Sc$_{3}$Rh$_{2}$Pd (#123) was studied in r2SCAN, where its mean Bader charge (Sc) equals 1.58 e, its mean Bader charge (Rh) equals -1.64 e and its mean Bader charge (Pd) equals -1.46 e.